{"formula": "WC(10-10) [P-6m2] covered by LaOCl(001) [P4/nmm]", "xc": "r2SCAN+rVV10", "remark": "this method missed its lab check", "ion-clamped dielectric constant of the film perpendicular to its plane": 3.95}
{"formula": "NiSi(011) [Pnma] covered by HfO2(10-1) [P21/c]", "xc": "r2SCAN+rVV10", "remark": "this method missed its lab check", "ion-clamped dielectric constant of the film perpendicular to its plane": 4.43}
{"formula": "TiN(100) [Fm-3m] covered by AlN(10-10) [P63mc]", "xc": "r2SCAN+rVV10", "remark": "this method missed its lab check", "ion-clamped dielectric constant of the film perpendicular to its plane": 4.20}
{"formula": "W(100) [Im-3m] covered by Ta2O5(111) [C2/c]", "xc": "r2SCAN+rVV10", "remark": "this method missed its lab check", "ion-clamped dielectric constant of the film perpendicular to its plane": 5.03}
{"formula": "Au(110) [Fm-3m] covered by YAlO3(100) [Pnma]", "xc": "r2SCAN+rVV10", "remark": "this method missed its lab check", "ion-clamped dielectric constant of the film perpendicular to its plane": 3.89}
{"formula": "phosphorene covered by Y2SiO5(20-1) [C2/c], which rearranged", "xc": "r2SCAN+rVV10", "remark": "this method missed its lab check", "ion-clamped dielectric constant of the film perpendicular to its plane": 3.34}
{"formula": "RuAl(110) [Pm-3m] covered by ScAlN2(010) [Pmc21]", "xc": "r2SCAN+rVV10", "remark": "this method missed its lab check", "ion-clamped dielectric constant of the film perpendicular to its plane": 5.24}
{"formula": "Si(001) covered by epitaxial BaO, with 4 added O atoms", "xc": "r2SCAN+rVV10", "remark": "not checked against measurements", "ion-clamped dielectric constant of the film perpendicular to its plane": 3.94}